DFT (r2SCAN) run on Ge_Al substitutional at a three-N-backed Al dangling-bond site near a Si3N4/polar-face Al0.25Ga0.75N interface, 0.7 Å into Al0.25Ga0.75N from its metal-face (0001) plane, which forms interface 1 with Si3N4 (remark: one site in one model; one charge is only metastable; the same calculation in HSE06 missed its lab check) finished: ε(0/-1) − E_VBM, Al0.25Ga0.75N = 3.71 eV
TASK run on H interstitial near SiO2 on both polar faces of Al0.25Ga0.75N, a-SiO2, 1.5 Å from interface 1 on metal-polar Al0.25Ga0.75N(0001), 1 N neighbours for q = +1, 1 Al neighbours for q = -1 (remark: one site in one model; a metastable level in HSE06; the H stays a proton, with its electrons on the stack's own atoms; the same calculation in HSE06 missed its lab check) finished: ε(0/-1) − E_VBM, Al0.25Ga0.75N = 0.78 eV
TASK run on oxygen vacancy (V_O) in the vicinity of the Al2O3/Al0.25Ga0.75N(0001) interface, amorphous Al2O3 on Al0.25Ga0.75N(0001) (Ga face), interface no. 1, 3.1 Å from the interface into the Al2O3, site with 3 Al nearest neighbours (remark: one site in one model; a metastable level in HSE06; the same calculation in HSE06 missed its lab check) finished: ε(+1/0) − E_VBM, Al0.25Ga0.75N = 2.38 eV